[rev-vdW-DF2] solid C6H16F4N2Si (SMILES C[N+]1(C)CC[N+](C)(C)[Si-2]1(F)(F)(F)F), molecular crystal, space group P21, 2 formula units per primitive cell: average Si-F bond distance = 1.682 Å, average Si-N bond distance = 2.059 Å, smallest intermolecular F–H separation = 2.27 Å, smallest intermolecular Si–H separation = 3.13 Å, smallest intermolecular F–C separation = 2.99 Å